{"compound": "α-cristobalite SiO2(101) with 4.9 single silanols per nm²", "system": "reaction O-Sn(NMe2)3* + H → O-Sn(NMe2)2* + HNMe2 (ligand's removal by a hydrogen atom; following O-H* + Sn(NMe2)4 → O-Sn(NMe2)3* + HNMe2; the grafted Sn is bonded to one O of the surface), 1.63 nm² cell", "method": "RPBE//r2SCAN+rVV10", "remark": "not checked against measurements; a barrierless path may exist; a lower path may exist; the surface has already gained unpaired spins", "activation energy from the adsorbed state [eV]": 0.68, "energetic span of the reaction path, desorption included (largest rise from any state to a later one) [eV]": 0.68}
{"compound": "amorphous TiO₂ with 4.1×10¹⁴ OH/cm²", "system": "reaction C2H3O2* + H2O → AcOH + OH* at a full inhibitor layer of acetic acid (bound by AcOH + OH* → C2H3O2* + H2O; 4.1 per nm²), 1.46 nm² cell", "method": "HSE06-D3(BJ)//r2SCAN+rVV10", "remark": "r2SCAN+rVV10 missed its lab check on layers' densities and losses; includes a rearrangement of the surface; one patch of a glass that a learned potential made", "activation barrier from the adsorbed state [eV]": 0.02}
{"compound": "clean molybdenum (110) surface", "system": "reaction ZnEt2 → ZnEt* + Et* (dissociative adsorption), 1.12 nm² cell", "method": "rev-vdW-DF2//r2SCAN+rVV10", "remark": "r2SCAN+rVV10 missed its lab check on barriers; the saddle may be that of another motion", "activation energy from the adsorbed state [eV]": 0.01, "ΔETS with reactants at infinite separation as reference [eV]": -1.66, "ΔE‡_rev [eV]": 0.79, "overall activation energy, largest rise from any state to a later one [eV]": 0.01}
{"compound": "amorphous Si₃N₄ with 4.3×10¹⁴ cm⁻² NH₂ and 4.3×10¹⁴ cm⁻² NH", "system": "reaction C2H2N3* + H* → triazole at a full inhibitor layer of 1,2,4-triazole (bound by triazole + NH2* → C2H2N3* + NH3; 3.4 per nm²), 1.16 nm² cell", "method": "rev-vdW-DF2//r2SCAN+rVV10", "remark": "r2SCAN+rVV10 missed its lab check on layers' densities and losses; a higher saddle may lie on the way; its edge-sharing tetrahedra may be unusually reactive; one patch of a glass that a learned potential made; the slab has a lower form", "activation barrier [eV]": 1.68}
{"compound": "otherwise H-covered diamond(001)-2×1", "system": "reaction H(g) + CH3* → CH2* + H2(g) (abstraction by a radical) at a surface C atom, a neighbouring C bears H, 1.01 nm² cell", "method": "HSE06-D3(BJ)//r2SCAN+rVV10", "remark": "r2SCAN+rVV10 missed its lab check on barriers", "activation energy from the adsorbed state [eV]": 0.29, "ΔETS with reactants at infinite separation as reference [eV]": 0.29, "backward barrier from the adsorbed products [eV]": 0.48, "energetic span of the reaction path, desorption included (largest rise from any state to a later one) [eV]": 0.29}
{"compound": "clean tungsten (110) surface", "system": "reaction TaCl5 → TaCl4* + Cl* (dissociative adsorption), 1.13 nm² cell", "method": "r2SCAN+rVV10", "remark": "this method missed its lab check on barriers; no saddle was found", "activation energy from the start of the reaction path [eV]": 0.00}
{"compound": "otherwise H-saturated Ge(001)(2×1)", "system": "reaction Si4H10(g) → Si2H5* + Si2H5* (dissociative adsorption) at the two atoms of one dimer (bare Ge and bare Ge), 2.56 nm² cell", "method": "rev-vdW-DF2//r2SCAN+rVV10", "remark": "r2SCAN+rVV10 missed its lab check on barriers", "activation energy from the adsorbed state [eV]": 0.38, "ΔETS with reactants at infinite separation as reference [eV]": -0.23, "ΔE‡_rev [eV]": 1.73, "overall activation energy, largest rise from any state to a later one [eV]": 0.38}
{"compound": "hydrogen-terminated Si(001)-2×1 surface with SB steps in the non-rebonded configuration", "system": "reaction H* + H* → H2(g) (recombinative desorption) at two neighbouring atoms of a step's edge (Si-H and Si-H), 4.73 nm² cell", "method": "r2SCAN+rVV10", "remark": "this method missed its lab check on barriers; a spin crossing wasn't calculated", "activation energy [eV]": 2.41, "energetic span of the reaction path, desorption included (largest rise from any state to a later one) [eV]": 2.41}
{"compound": "amorphous Ta₂O₅ with 4.7×10¹⁴ OH/cm²", "system": "reaction O-H* + Hf(OtBu)4 → O-Hf(OtBu)3* + tBuOH (Hf(OtBu)4 = tetrakis(tert-butoxo)hafnium), 1.27 nm² cell", "method": "optB88-vdW//r2SCAN+rVV10", "remark": "r2SCAN+rVV10 missed its lab check on barriers; a higher saddle may lie on the way; a lower path may exist; crowded by its periodic images; one patch of a glass that a learned potential made; the slab has a lower form", "activation barrier from the adsorbed state [eV]": 0.22, "ΔE‡ relative to the separated reactants [eV]": -2.45}
{"compound": "AlN(0001) (3 NH₂ + 1 NH₃ on every four surface Al atoms) with the surface product of N-H* + MoOCl₄ → N-MoOCl₃* + HCl", "system": "reaction MoOCl3* + H2 → MoHCl3(OH)*, 1.00 nm² cell", "method": "rev-vdW-DF2//r2SCAN+rVV10", "remark": "not checked against measurements; the polar slab has an unscreened field; the precursor's own reaction is doubtful; the reference surface relaxed to a lower form", "activation barrier from the adsorbed state [eV]": 1.98, "ΔE‡ relative to the separated reactants [eV]": 1.91, "ΔE, separated reactants → adsorbed products [eV]": 0.65}
{"compound": "F-covered monoclinic HfO₂(1̄11), 18.3 F atoms/nm²", "system": "ligand transfer F* + BCl3 → Cl* + BFCl2, which hands Cl to a top Hf atom (originally bonded to 5 F and 3 O), 1.31 nm² cell", "method": "RPBE//r2SCAN+rVV10", "remark": "r2SCAN+rVV10 missed its lab check on barriers; a lower path may exist; a surface atom is also pulled from its site; the starting site has a lower form; the surface is metastable, as it has a lower form", "activation energy from the adsorbed state [eV]": 0.50, "saddle-point energy relative to the separated reactants [eV]": 0.84, "backward barrier from the adsorbed product state [eV]": 1.13}
{"compound": "amorphous phase of Na₂Si₂O₅", "system": "reaction Si-O + H2O → Si-OH + H-O of one molecule with one Si-O bond, at the bond with the lowest transition state found", "method": "PBE0-D3(BJ) on r2SCAN+rVV10 geometries", "remark": "barely checked against measurements; a learned potential made the glass; probably about 0.2 eV too low, to judge by coupled cluster on molecules; the search is unsure in glasses with a metal; the attacked bond doesn't fully break; includes the molecule's move from another atom, where it may react more easily", "Ea (from the molecule's lowest state next to the bond) [eV]": 0.72}
{"compound": "Al₀.₂₅Ga₀.₇₅N(0001) with co-adsorbed H on surrounding sites", "system": "reaction Mg(C5H5)2(g) + NH2* → NH(MgC5H5)* + C5H6(g) (exchange with a surface group; the two bonds swap partners) at a surface Ga atom, H on three top atoms in four, a neighbouring Ga bears H, 1.04 nm² cell", "method": "RPBE//r2SCAN+rVV10", "remark": "not checked against measurements; a higher saddle may lie on the way; one random arrangement of the alloy; the saddle covers only a later part of the step; the surface rearranged as it relaxed", "activation energy from the start of the reaction path [eV]": 1.80, "ΔETS with reactants at infinite separation as reference [eV]": 1.61, "backward barrier from the adsorbed products [eV]": 1.05}
{"compound": "Si0.5Ge0.5(100)-(2×1), with one H on each dimer atom", "system": "etch step (*Si)2(*SiH)GeH + H2O(g) → (*Si)2GeH(OH) + *SiH2 (H2O breaking the Ge-Si dimer bond), at a site where one Ge atom starts bonded to H at 1.54, Si at 2.40, Si at 2.41, Si at 2.44 Å, 1.22 nm² cell", "method": "HSE06-D3(BJ)//r2SCAN+rVV10", "remark": "r2SCAN+rVV10 missed its lab check on barriers; one random arrangement of the alloy", "activation energy from the adsorbed state [eV]": 1.58, "saddle-point energy relative to the separated reactants [eV]": 1.34, "activation barrier in the reverse direction [eV]": 1.26, "overall energy barrier (largest energy rise from any state to any later state) [eV]": 1.58}
{"compound": "bare (0001) face of alpha-phase Al₂O₃", "system": "etch step *AlF + HF(g) → *AlF-F + H (on 1 O) (HF splitting its H-F bond; once the site has reacted with 1 HF), 1.37 nm² cell", "method": "RPBE//r2SCAN+rVV10", "remark": "not checked against measurements; a barrierless path may exist", "activation energy from the adsorbed state [eV]": 0.68, "saddle-point energy relative to the separated reactants [eV]": 0.30, "activation barrier in the reverse direction [eV]": 0.25}
{"compound": "clean (111) surface of copper", "system": "reaction C4H10N* → C4H9* + HN* at a full inhibitor layer of butylamine (bound by BuNH2 → C4H10N* + ½ H2; 6.1 per nm²), 1.48 nm² cell", "method": "rev-vdW-DF2//r2SCAN+rVV10", "remark": "r2SCAN+rVV10 missed its lab check on layers' densities and losses", "activation barrier [eV]": 2.08}
{"compound": "amorphous Si2N2O with 1.7 NH2, 3.4 OH and 3.4 NH per nm²", "system": "etch step (*NH)(*O)SiF2 + HF(g) + HF(g) → (*O)SiF3···*NH2 + HF(g) (HF adding across the Si-N back bond, with a second HF as the proton's relay; once the site has reacted with 1 HF), at the Si that starts bonded to F at 1.58, F at 1.60, O at 1.62 and N at 1.68 Å, 1.18 nm² cell", "method": "rev-vdW-DF2//r2SCAN+rVV10", "remark": "r2SCAN+rVV10 missed its lab check on barriers; a higher saddle may lie on the way; its edge-sharing tetrahedra may be unusually reactive; one patch of a glass that a learned potential made; one site of one small amorphous model; the surface is metastable, as it has a lower form", "activation energy from the adsorbed state [eV]": 0.81, "saddle-point energy relative to the separated-reactant asymptote [eV]": -0.43, "backward barrier from the surface-bound products [eV]": 0.53, "overall reaction barrier, taken as the greatest climb from any state to a later one on the energy profile including desorption [eV]": 0.87}
{"compound": "bare (010) face of alpha-phase MoO₃", "system": "ligand transfer O* + TiF4 → O-TiF3* + F*, which hands F to a top Mo atom (originally bonded to 6 O), 1.29 nm² cell", "method": "r2SCAN+rVV10", "remark": "not checked against measurements; a lower path may exist; the slab may be too thin", "activation energy from the adsorbed state [eV]": 0.93, "saddle-point energy relative to the separated reactants [eV]": 0.39, "activation barrier in the reverse direction [eV]": 0.09, "overall energy barrier (largest energy rise from any state to any later state) [eV]": 0.93}
{"compound": "TiN(100) (clean surface)", "system": "reaction Mo(PhEt)2 → Mo(PhEt)* + PhEt* (Mo(PhEt)2 = bis(ethylbenzene)molybdenum) at a full inhibitor layer of acetylacetone (enol) (bound by Hacac → C5H7O2* + ½ H2; 3.4 per nm²), less one molecule per cell,, 1.78 nm² cell", "method": "optB88-vdW//r2SCAN+rVV10", "remark": "not checked against measurements; from a constrained structure, not a true saddle; its electronic state is in doubt", "activation barrier from the adsorbed state [eV]": 5.49}
{"compound": "trigonally bonded (sp²) a-BN", "system": "reaction B-N + HF → B-F + H-N of one molecule with one B-N bond, at one 1.46 Å bond picked for a low transition state, with the attacked B bonded to 3 N, and the leaving N to 3 B at angles of 95° and 139° to the bond", "method": "PBE0-D3(BJ) on r2SCAN+rVV10 geometries", "remark": "barely checked against measurements; the glass is a bond-switching model; probably about 0.2 eV too low, to judge by coupled cluster on molecules; the highest of 2 saddles; next to no barrier is left with zero-point energy", "Ea (from the molecule's lowest state next to the bond) [eV]": 0.06}
{"compound": "4H-polytype SiC(112̄0) otherwise covered by H", "system": "reaction H2(g) + Cl* → H* + HCl(g) (exchange with a surface group; the two bonds swap partners) at a surface Si atom, a neighbouring C bears H, 1.07 nm² cell", "method": "HSE06-D3(BJ)//r2SCAN+rVV10", "remark": "not checked against measurements", "activation energy from the adsorbed state [eV]": 2.28, "ΔETS with reactants at infinite separation as reference [eV]": 2.20, "backward barrier from the adsorbed products [eV]": 1.43}